Sc4Zr2TiO12 (space group R-3) by GGA-PBE -> Sc4Ti3O12–Sc4Zr3O12 mixing energy (R-3 endmembers as reference) 21.41 meV atom⁻¹
alpha-Ga2O3(0001) surface, 4.5 Å slab by SCAN -> electron affinity (EA) 3.57 eV [experimental value: Ga2O3 (C2/m): electron affinity 4 eV]
Si3Ge2Sn (space group Imm2), neutral silicon on the tin site, periodic cell with 30 atoms by RPBE -> calculated largest energy gap near the Fermi level 0.385 eV, calculated electronic gap between occupied and empty levels 0.385 eV
ordered PbSe0.75Te0.25 (space group C2/m) by r²SCAN -> calculated smallest direct gap 0.665 eV
rock salt ZnO(110) surface, 7.7 Å slab by BLYP -> WF 4.90 eV [experimental value: ZnO (P63mc): work function 4.6 eV (catalyst support, n-type)]
Na3VO4 (space group I-42m) by GGA-PBEsol -> lattice constant a 4.993 Å, cell length c 9.496 Å
TaNb2Al9(001) surface (space group Immm), 17.2 Å slab by r²SCAN -> WF 4.36 eV
CsBaI3(100) surface (space group Pnma), 9.1 Å slab by HSE06@PBE -> ionisation energy 6.64 eV
YF3 (space group Pm-3m) by GGA-PBE -> highest phonon frequency at q = 0 for the cell used in the calculation 561.0 cm⁻¹
Mg3MnO4 (space group Pm-3m) by LDA -> maximum spin magnetic moment on a single atom 4.584 Bohr magnetons
LiBiCl4 (space group C2/m), sheet, 3 layers by PBE+D3(BJ) -> electron affinity (EA) 4.59 eV
Ga5AlN6(10-10) surface (space group P31m), 4.8 Å slab by GGA-PBEsol -> surface energy γ 1.98 J m-2